Computed values

H/Rh(111) with 12.1 H atoms nm⁻² adsorbed on the originally clean surface, A = 0.75 nm² per surface cell / r2SCAN+rVV10 (remark: from a provisional projection; its electronic state is in doubt; r2SCAN+rVV10's magnetism here may be an artefact) / avg. ICOHP (Rh–Rh back bonds, intact), before modification, surface Rh binding 2 added H: -1.27 eV / final-state average ICOHP of the unbroken back bonds to Rh of surface Rh atoms having 2 added H neighbors: -1.15 eV